Calculated properties

amorphous In-Ga-Zn oxide (In:Ga:Zn = 3:2:1), In atom (bonded to 5 O at 2.05 to 2.27 Å), defect-free, quenched sample 4 by r²SCAN (remark: such values missed their lab check, which had only other elements; a learned potential made the glass) => ¹¹⁵In NMR quadrupolar coupling parameter C_Q 151 MHz, EFG tensor asymmetry 0.73
rearranged form of amorphous HfO2 with F, then modified (O replaced by 2 F: 1.7 per nm²), recoil ejection of HfF from the surface, outward normal kick, whole HfF moiety, anchored by 5 Hf-O and 2 Hf-F bonds, Hf 3.35 Å below the highest atom, 1.19 nm² cell, 0 K by RPBE on r2SCAN geometries (remark: not checked against measurements; a learned potential made the glass) => E_removal (neutral HfF to infinite separation, unrelaxed) 17.86 eV
In-Ga-Zn oxide (amorphous, 3:1:1 metal atomic ratio), O atom (bonded to 2 In, 1 Ga and 1 Zn; 3.30 Å from the defect) at an O vacancy holding two H (charge +2; as one H on metal and a hydroxyl; the missing O was bonded to 1 In and 2 Ga; nearest metals Ga at 1.9 Å, Ga at 2.2 Å, In at 2.8 Å, In at 3.4 Å and In at 3.5 Å) by r²SCAN (remark: such values missed their lab check; a learned potential made the glass) => ¹⁷O quadrupole coupling constant (C_Q) -2.09 MHz, EFG tensor asymmetry 0.80
B-Nb2O5 (C2/c), gallium on the niobium site by DD-RSH-CAM => classical energy barrier to non-radiative electron capture by the defect in charge state -1 0.07 eV
(Na, Ta) co-substituted perovskite BaTiO3 (4 Na on Ba sites and 4 Ta on Ti sites per 8 formula units), single SQS, unstressed, space group Cc (No. 9), a ≤ b ≤ c (pseudocubic), single-domain, T = 0 K, strain held fixed by r2SCAN+rVV10 with PBEsol's Born charges and ε∞ (remark: this method missed its lab check; seems to include a switch that may be irreversible; the cell is polar, so this may be a frozen ferroelectric's response; its force constants are noisier than usual) => electric-field-induced polarisation at 1 MV/cm along the softer of the ±a directions 11.95 μC/cm2, volumetric energy density on charging to 1 MV cm⁻¹ in the dielectrically softer sense along a 5.51 J/cm³
elementary step SiF2N(CH3)2* → N(CH3)2* + SiF2* over Mo/Si-terminated MoSi2(110) (tetragonal phase) by r2SCAN+rVV10//rev-vdW-DF2 (remark: not checked against measurements) => reaction energy for separately adsorbed reactants and products 0.84 eV
cubic diamond (C), complex of a native carbon interstitial and substitutional aluminum, charge -2, Cs symmetry, local vibrational mode: the 3rd highest of 5 found about its light atoms, mostly of atoms other than the defect's C by r²SCAN (remark: the defect has a further local mode, which wasn't calculated) => harmonic vibrational wavenumber 1500 cm^-1
isolated slab with 6 metal-atom layers built from bulk P21/c ZrO2 in the (001) orientation, 2×1, no adsorbates, 2 Sm_Zr + 1 V_O / 54 Å², dopants mid-film by r2SCAN on r2SCAN+rVV10 geometries (remark: not checked against measurements; the doped film is only metastable; includes a rearrangement of a face) => ΔE_sol for host + bixbyite Sm2O3 → Sm-doped host + monoclinic ZrO2 0.352 eV per Sm, doping-induced change in vacuum-level offset (absolute value) 0.58 eV
zinc-blende-type AlN alloyed with In and La at cation fractions of 16.7% and 16.7%, respectively, σ = 0, single SQS configuration, Al32In8La8N48 by r2SCAN+rVV10 (remark: not checked against measurements; sensitive to the k-mesh or electronic state) => energy referenced to the wurtzite polymorph 30.2 meV per formula unit
zinc-blende InP, iron on the indium site, lowest-energy configuration for each charge state by DD-r2SCAN => diagonal component of the isotropic elastic dipole tensor, P11 = P22 = P33 (charge state -1, EF at VBM, positive for lattice expansion) -5.2 eV
a single Pt adatom at a B step (with a triangular microfacet) of Al(111) by r2SCAN+rVV10 (remark: the adatom is metastable, as it's lower once it enters or rearranges the surface) => nearest-neighbour distance to Al at the foot of the step 2.35 Å, magnitude of the Hirshfeld spin moment at the step's foot 0.00 μB
non-crystalline In-Zn oxide of metal composition In:Zn = 1:1, O atom (bonded to 2 In and 2 Zn; 3.91 Å from the defect) at an O vacancy holding one H (charge +1; as H on metal; the missing O was bonded to 1 In and 2 Zn; nearest metals Zn at 1.7 Å, Zn at 1.9 Å, In at 2.2 Å, Zn at 3.3 Å and Zn at 3.5 Å) by HSE06 on r2SCAN geometries (remark: such values missed their lab check; a learned potential made the glass) => ¹⁷O quadrupole coupling constant (C_Q) -2.76 MHz
Mn-for-Sc substitution at the Σ3 (112)[1-10] STGB of L1₂-ordered Al3Sc, areal solute density 0.61 atoms/nm² by LDA + Landauer transport (remark: the same calculation in r2SCAN missed its lab check on pure metals' clean boundaries; what a magnetic solute adds depends strongly on the functional; may not be converged) => spin-up areal resistance 3.86 fΩ m², spin-down resistance-area product 3.58 fΩ m²
V_O defect in amorphous In-Hf oxide, In/Hf = 5/1, electron chemical potential at the CBM, 19 sampled sites that can bind excess electrons by HSE06 (relaxed in HSE06) (remark: a learned potential made the glass; not checked against measurements) => proportion of sites with a stable charge of +2 89 %, proportion of sites with a stable charge of 0 11 %
cubic SiC (F-43m), under hydrostatic tension by r²SCAN => σ_hyd (tensile, mean linear strain 0.8%) 5.18 GPa, σ_hyd (tensile, mean linear strain 2%) 12.0 GPa, σ_hyd (tensile, mean linear strain 4%) 21.2 GPa, σ_hyd (tensile, mean linear strain 6%) 28.1 GPa, σ_hyd (tensile, mean linear strain 8%) 33.0 GPa, σ_hyd (tensile, mean linear strain 10%) 36.5 GPa
bcc W Σ5 (310)[001] symmetrical tilt grain boundary with N impurity, most favorable interstitial site, 1 solute per 0.79 nm² of boundary by r²SCAN (remark: this method missed its lab check) => energy change on moving the solute from an interstitial site in bulk W to the segregation site -2.39 eV